r²SCAN+rVV10 with independent particles and HSE06's gap, at long wavelengths run on orthorhombic K₃BaPr₄CuSeS₈ in No. 25 finished: zero-frequency birefringence at the independent-particle level = 0.160, index of refraction n(λ → ∞) at the independent-particle level = 2.21
r²SCAN+U with independent particles and r²SCAN+U's gap, at long wavelengths run on hexagonal KCuFe₂O₄ in No. 187 finished: zero-frequency birefringence at the independent-particle level = 0.166, index of refraction n(λ → ∞) at the independent-particle level = 2.48